Calculated properties

the study of doping limits (r2SCAN+rVV10, against HSE06's band edges) run on MgHg3Se4 [P-43m] finished: n-type Fermi-level limit below EC = -0.57 eV, p-type Fermi level limit above Ev = 0.08 eV
r2SCAN run on Al2 Au6 Cu1 [No. 69] finished: atomic volume = 16 Å³/atom
r2SCAN run on L12 NbCo₃ finished: rigidity modulus = 82 GPa, E-modulus = 220 GPa
r2SCAN+rVV10 run on Pr3SbSe3 [R3c] finished: heat of formation = -2.0 eV atom⁻¹